First-principles data

- reaction N2H4* → 2 NH2* on Ru(0001) precovered with 3.1 Me-amd per nm², 1.59 nm² cell, Me-amd: N,N'-dimethylacetamidinate: rev-vdW-DF2 N–N separation in the transition state of the bond undergoing scission 1.86 angstrom, abs(ν_imag) at the TS, rigid slab 425 cm-1, q_Bader(ads) at the TS -0.12 e, ΔZPE‡ (forward) -0.11 eV